Computed values

NbTaC2 [No. 123], (110)-oriented surface, 6.7 Å slab by GGA-PBEsol => mean density of states in a window of roughly ±0.2 eV centred on EF 0.394 states/eV per atom
GaSb [P4/mmm] by GGA-PBEsol => mean density of states in a window of roughly ±0.2 eV centred on EF 0.414 states/eV per atom
HgBa [No. 221], (110)-oriented surface, 8.7 Å slab by r²SCAN => mean density of states in a window of roughly ±0.2 eV centred on EF 0.836 states/eV per atom
anti-CdI2-type Ti2O, (10-10)-oriented surface, 15.5 Å slab by GGA-PBE => mean density of states in a window of roughly ±0.2 eV centred on EF 0.939 states/eV per atom
HfTiN2 [Pmmn], (010) surface, 6.6 Å film by r²SCAN+rVV10 => mean density of states in a window of roughly ±0.2 eV centred on EF 0.360 states/eV per atom
B32 ZnLi, (111)-oriented surface, 14.0 Å slab by GGA-PBE => mean density of states in a window of roughly ±0.2 eV centred on EF 0.416 states/eV per atom
delta-SnAu, (10-10)-oriented surface, 3.8 Å slab by GGA-PBEsol => mean density of states in a window of roughly ±0.2 eV centred on EF 0.649 states/eV per atom
face-centered cubic Mg, (311)-oriented surface, 5.4 Å slab by WC (remark: doubtful) => mean density of states in a window of roughly ±0.2 eV centred on EF 0.699 states/eV per atom
NbP [No. 187], (11-20)-oriented surface, 9.9 Å slab by PBEsol+SOC => mean density of states in a window of roughly ±0.2 eV centred on EF 0.580 states/eV per atom
WNb2CN2 [No. 38], (010)-oriented surface, 13.3 Å slab by GGA-PBE => mean density of states in a window of roughly ±0.2 eV centred on EF 0.351 states/eV per atom
4H-Ag [No. 194], (0001)-oriented surface, 4.7 Å slab by PW91 (remark: doubtful) => mean density of states in a window of roughly ±0.2 eV centred on EF 0.289 states/eV per atom
Zn3Sc [No. 194] by GGA-PBE => mean density of states in a window of roughly ±0.2 eV centred on EF 0.470 states/eV per atom
Al4Ni3 [No. 12], (001)-oriented surface, 6.2 Å slab by GGA-PBEsol => mean density of states in a window of roughly ±0.2 eV centred on EF 0.634 states/eV per atom
Co2Rh [No. 71], (010)-oriented surface, 7.2 Å slab by GGA-PBE => mean density of states in a window of roughly ±0.2 eV centred on EF 1.385 states/eV per atom, spin polarization around the Fermi energy -53.37 %, maximum local spin moment 1.925 μB
beta1-ZnNi [No. 123], (110)-oriented surface, 7.5 Å slab by DFT-LDA => mean density of states in a window of roughly ±0.2 eV centred on EF 0.483 states/eV per atom
NiMoSi [No. 216], (110)-oriented surface, 9.9 Å slab by GGA-PBE => mean density of states in a window of roughly ±0.2 eV centred on EF 1.092 states/eV per atom, spin polarization around the Fermi energy 42.67 %, maximum local spin moment 0.883 μB
B2 AlRu by GGA-PBE => mean density of states in a window of roughly ±0.2 eV centred on EF 0.805 states/eV per atom, average electron speed at the Fermi level 5.485 10⁵ m/s
NiGe [No. 59], (010)-oriented surface, 6.7 Å slab by GGA-PBEsol => mean density of states in a window of roughly ±0.2 eV centred on EF 0.388 states/eV per atom
Al3Ag2Co2 [No. 8], (010)-oriented surface, 4.3 Å slab by SCAN => mean density of states in a window of roughly ±0.2 eV centred on EF 1.312 states/eV per atom
PdAuSn2 [P-3m1], (10-10) surface, 3.7 Å film by GGA-PBE (remark: doubtful: the k-mesh, or the interpolation on it, may be too coarse) => mean density of states in a window of roughly ±0.2 eV centred on EF 0.545 states/eV per atom
Bi3La [No. 221] by vdW-DF2 => mean density of states in a window of roughly ±0.2 eV centred on EF 0.661 states/eV per atom, average electron speed at the Fermi level 6.923 10⁵ m/s
NiFe2 [No. 12], (100)-oriented surface, 18.4 Å slab by r²SCAN => mean density of states in a window of roughly ±0.2 eV centred on EF 0.681 states/eV per atom, spin polarization around the Fermi energy -60.55 %, maximum local spin moment 3.040 μB
CuPd2Li [No. 225] by GGA-PBE (remark: doubtful) => mean density of states in a window of roughly ±0.2 eV centred on EF 0.425 states/eV per atom, average electron speed at the Fermi level 2.744 10⁵ m/s
C54 TiSi2, (100)-oriented surface, 3.6 Å slab by GGA-PBE => mean density of states in a window of roughly ±0.2 eV centred on EF 0.616 states/eV per atom
YCBr [C2/m], sheet, 2 layers by PBE+D3(BJ) => mean density of states in a window of roughly ±0.2 eV centred on EF 0.270 states/eV per atom
CoLiO2 [No. 123], (110)-oriented surface, 4.2 Å slab by PBE+U => mean density of states in a window of roughly ±0.2 eV centred on EF 0.177 states/eV per atom, spin polarization around the Fermi energy -32.27 %, maximum local spin moment 3.013 μB
HfSnGe2 [No. 160], (11-20)-oriented surface, 8.7 Å slab by GGA-PBE (remark: doubtful: the cells may differ in a second way, such as a distortion that only some of them made, so their differences needn't come from the stated change) => mean density of states in a window of roughly ±0.2 eV centred on EF 0.589 states/eV per atom
InP, (110) film, about 8 Å thick, with Ga for the outermost In by GGA-PBE => mean density of states in a window of roughly ±0.2 eV centred on EF 0.373 states/eV per atom
Al2B2N3P [No. 8] by GGA-PBEsol => mean density of states in a window of roughly ±0.2 eV centred on EF 0.220 states/eV per atom
NiFeB2 [No. 38], (110)-oriented surface, 6.2 Å slab by GGA-PBEsol => mean density of states in a window of roughly ±0.2 eV centred on EF 0.536 states/eV per atom, spin polarization around the Fermi energy -7.89 %, maximum local spin moment 0.876 μB
RuO2 [P42/mnm], (001) surface, 20.1 Å film by GGA-PBEsol => mean density of states in a window of roughly ±0.2 eV centred on EF 0.510 states/eV per atom
GaTa2C MAX phase [No. 194], (10-10)-oriented surface, 8.0 Å slab by GGA-PBEsol => mean density of states in a window of roughly ±0.2 eV centred on EF 0.582 states/eV per atom